IrO2 (P42/mnm), Se substituting for Ir, 25% Se | r²SCAN | unit cell dimension a 4.527 Å | cell parameter along the c axis 3.166 Å
AsGaIn₅P₅ (Pmm2), neutral vacancy on the P sublattice (VP) (site 4 of 5), supercell of 24 atoms | HSE06 | calculated energy gap between occupied and unoccupied states 0.000 eV
Al₂CuGaIr₄ (Fmm2) | r²SCAN | DOS within ~0.4 eV of E_F 0.357 states/eV per atom | formation energy referenced to the I4/mmm phases of Ir₄CuGa₃ and Ir₄CuAl₃ 6.049 meV atom⁻¹
Hf₂Ni₄Si₄Ti (Immm) | HSE06 | DOS within ~0.4 eV of E_F 0.247 states/eV per atom
Al₂In₂N₃P (P3m1), (112̄0) facet, 8.5 Å slab | TM | conduction band minimum below the vacuum level 4.17 eV
Ge₂O₆Ti (C222) | HSE06 (remark: doubtful: it includes the strain energy of another functional's geometry) | formation energy referenced to the P6222 phases of TiO₂ and GeO₂ -18.67 meV atom⁻¹
InAlGa2P3Sb (Pm) | PBEsol (remark: doubtful: the gap is so narrow that the bands may be inverted) | direction-averaged hole mass m_h (harmonic mean) 0.129 m_e
CoCuNi₂ (P4/mmm), (110) facet, 7.0 Å slab | r²SCAN | DOS within ~0.2 eV of E_F 0.795 states/eV per atom | spin polarization P close to the Fermi level -68.46 % | maximum atom-resolved spin moment 2.132 μB